Simulation summary

- PdO$_{2}$ in C2/m, monoclinic: r2SCAN+rVV10 cell volume per atom 11.0 Å³ per atom
- AlNi$_{2}$NaO$_{6}$ in C2/m, monoclinic: DFT (r2SCAN) cell volume per atom 11.3 Å³ per atom
- Be$_{3}$CdTe$_{4}$ in I$\bar{4}$2m, tetragonal: DFT (r2SCAN) cell volume per atom 25.4 Å³ per atom
- WTa$_{3}$S$_{8}$ in Cm, monoclinic: r2SCAN+rVV10 cell volume per atom 19.1 Å³ per atom
- BiRh2Te3 in P21/m: DFT (r2SCAN) cell volume per atom 25.1 Å³ per atom
- ULi$_{4}$O$_{5}$ in I4/m, tetragonal: DFT (r2SCAN) cell volume per atom 9.9 Å³ per atom
- In$_{15}$EuTe$_{7}$Se$_{16}$I in P1, triclinic: r2SCANh cell volume per atom 36.1 Å³ per atom
- W$_{2}$PbSrO$_{8}$ in I$\bar{4}$, tetragonal: DFT (r2SCAN) cell volume per atom 14.9 Å³ per atom